## Zr3NbGa2N2 (P3m1, #156)
SevenNet-0 (machine-learned potential) results
E_f: -1.0 eV per atom

## SrCa2As2 (P-3m1, #164)
GGA-PBEsol results
C13: 28.64 GPa
C33: 44.24 GPa
C44: 32.46 GPa
polycrystalline Poisson's ratio ν (Hill average): 0.268
polycrystalline P-wave velocity: 4.385 km/s
isotropic aggregate VS: 2.470 km/s

## WAl5 (R32, #155), uniaxial strain ∥ [1-100]: +2.4%
PET-MAD-S 1.6 (machine-learned potential) results
atomic volume: 15 Å3/atom

## CsRbMg2Bi2 (P4mm)
MACE-MPA-0 (machine-learned potential) results
atomic volume: 38 Å3/atom